Calculated properties

When CaLa2ZrSe6 (C2/c) is calculated with r2SCAN+rVV10, the calculated least direct gap is 1.63 eV.